Calculated properties

crystal; space group; method; lattice parameter along the a axis [Å]; experiment
L12 Pd3Sn; Pm-3m; GGA-PBE; 4.039; a = 3.976 Å (L1_2)